First-principles data

Compound & Symmetry & Case & Functional & Remark & Result \\
\hline
bare (0001) face of beta-Si₃N₄ & - & Cl atom (in Cl2Si; bonded to Si, and to Si of the surface) of the adsorbed product of the step SiCl3* → SiCl2* + Cl* (earlier: Si2Cl6 dissociates at its bond to SiCl3; SiCl3 = trichlorosilyl), coverage 0.67 per nm² & r²SCAN ΔSCF on r²SCAN+rVV10 geometries & not checked against measurements; the surface is metastable, as it has a lower form; the product may have lower forms & Cl 2p3/2 binding energy shift relative to Cl bonded to Si in gas-phase Si₂Cl₆ -0.61 eV; initial-state contribution to the Cl 2p3/2 core-level shift relative to Cl bonded to Si in gas-phase Si₂Cl₆ 0.87 eV; final-state contribution to the Cl 2p3/2 core-level shift relative to Cl bonded to Si in gas-phase Si₂Cl₆ -1.48 eV \\
Sc-substituted tetragonal MoSi₂(112) (Si-terminated, one Si → Sc, site depth 0.5 Å) & - & Sc relaxes off the site & RPBE on rescaled rev-vdW-DF2 geometries & the same calculation in rev-vdW-DF2 missed its lab check on pure metals & E_f(Sc_Si) with respect to solid Sc and Si -0.77 eV; segregation energy relative to the equivalent site 4.4 Å below the surface (negative if this site is favored) -1.75 eV \\
amorphous SiO2 with 4.1 OH per nm² & - & band of the antisymmetric C-H stretch of CH3 bonded to N (the higher in wavenumber of 2 such; 2 modes per cell) at the reacting site before the step O-H* + (O)2Hf(C5H5)(NMe2)* → (O)3Hf(C5H5)* + HNMe2 (earlier: HfCp(NMe2)3 binds at O-H and loses NMe2 as HNMe2, then the grafted group loses NMe2 as HNMe2 to another O-H), 1.5 nm² cell & r²SCAN+rVV10 & not checked against measurements; one small patch, and a learned potential made the glass & surface-normal component of the infrared intensity per cell 1.0 km/mol \\
non-crystalline In-Ga oxide of metal composition In:Ga = 1:1 & - & In atom (bonded to 4 O; to 5 O without the defect; 2.30 Å from the defect) at an O vacancy (charge +2; the missing O was bonded to 2 In and 1 Ga; nearest metals In at 2.3 Å, In at 2.4 Å, Ga at 3.3 Å, In at 3.4 Å and In at 3.6 Å) & r²SCAN & such values missed their lab check, which had only other elements; a learned potential made the glass & C_Q(¹¹⁵In) 298 MHz; quadrupole asymmetry parameter η 0.25 \\
Al₃O₃N in non-crystalline form & - & reaction Al-O + NH3 → Al-NH2 + H-O of one molecule with one Al-O bond, at one 1.98 Å bond picked for a low transition state, with the attacked Al bonded to 4 O and 1 N, and the leaving O to 3 Al at angles of 89° and 138° to the bond & PBE0-D3(BJ) on r²SCAN+rVV10 geometries & the same calculation in r2SCAN+rVV10 missed its lab check on reaction energies; a learned potential made the glass; other bonds change too; the search is unsure in glasses with a metal; the attacked bond doesn't fully break & overall reaction energy from the free gas molecule and guest-free glass to the product (negative if downhill) 0.27 eV \\
GaAs & - & substitutional Pt impurity at the Ga site (Pt_Ga), charge 0, spin 3/2, about Td symmetry, nucleus: Ga with 4 As at 2.45 to 2.46 Å, 3.99 Å from the atom with the most spin, mean of 12 alike & r²SCAN on HSE06 geometries & the ground state is unsure & local spin population from Voronoi analysis 0.026 electrons \\
W & No. 229 & random distribution of In on the W sublattice, 3.0 per 100 lattice sites & PBEsol & - & rms displacement u_rms of atoms from their lattice sites 0.04 Å; maximum principal strain across cells, referenced to the volume-matched perfect crystal, with an uncertainty of up to 2 percentage points 0.1 % \\
layered hexagonal phase of GaN containing lithium at 4.17% and hafnium at 8.33% of the cation sites, constrained to stay flat & - & stress-free, one quasi-random Ga42Hf4Li2N48 cell & PBEsol & not checked against measurements & energy above the wurtzite phase 346.8 meV per formula unit \\